Simulation summary

At the HSE06 level, B on In's site in bixbyite In2O3 (Ia-3) (C2-symmetric In site, charge +3, 1 unpaired electron, B relaxed off the site) shows a d(B–O) for the 4th closest O atom among the neighbours of B and of its initial site of 1.57 Å, a longitudinal spring constant between boron and its 4th nearest oxygen atom among the neighbors of its relaxed and initial positions of 3.5 eV/Å², a d(B–O) for the 5th closest O atom among the neighbours of B and of its initial site of 2.53 Å, a longitudinal spring constant between boron and its 5th nearest oxygen atom among the neighbors of its relaxed and initial positions of 2.5 eV/Å², a d(B–O) for the 6th closest O atom among the neighbours of B and of its initial site of 3.02 Å and a longitudinal spring constant between boron and its 6th nearest oxygen atom among the neighbors of its relaxed and initial positions of 0.1 eV/Å².